## low-density amorphous InGaZnO4 (4.75 g/cm³), Zn atom (bonded to 4 O; 3.44 Å from the defect) at an O vacancy (charge 0; the missing O was bonded to 3 In; nearest metals In at 1.7 Å, In at 1.9 Å, In at 2.0 Å, Zn at 3.1 Å and Zn at 3.4 Å)
r2SCAN meta-GGA results
remark: not checked against measurements; a learned potential made the glass; with the core hole its sign may differ
initial-state Zn 1s binding-energy shift (relative to its element's mean in the defect-free film): -0.12 eV
initial-state Zn 1s binding-energy shift (relative to the same atom without the defect): -0.02 eV